1. Ag2AlGaO4 (#164), 1/1 superlattice: PET-OMAD-S+D3(BJ) (machine-learned potential) GH 53.59 GPa, isotropic Young's modulus in the Voigt–Reuss–Hill (VRH) scheme 145.1 GPa, max. Γ phonon freq. (computed cell) 730.0 cm⁻¹, polycrystalline Poisson's ratio ν (Hill average) 0.354
2. LaZnGa2 (P4/mmm): SevenNet-0 (machine-learned potential) GH 24.63 GPa, isotropic Young's modulus in the Voigt–Reuss–Hill (VRH) scheme 64.84 GPa, elastic stiffness c11 77.27 GPa, elastic stiffness c12 47.33 GPa, elastic stiffness c13 48.76 GPa, elastic stiffness c33 87.18 GPa
3. CdIn2SnAs4 (#121): PET-MAD-S 1.6 (machine-learned potential) GH 22.25 GPa, isotropic Young's modulus in the Voigt–Reuss–Hill (VRH) scheme 58.63 GPa, elastic stiffness c11 71.89 GPa, elastic stiffness c12 44.59 GPa, elastic stiffness c13 44.68 GPa, elastic stiffness c33 71.12 GPa
4. KCaAs (#129): PET-MAD-S 1.6 (machine-learned potential) GH 11.84 GPa, isotropic Young's modulus in the Voigt–Reuss–Hill (VRH) scheme 30.54 GPa, elastic stiffness c11 51.41 GPa, elastic stiffness c12 2.25 GPa, elastic stiffness c13 18.01 GPa, elastic stiffness c33 38.52 GPa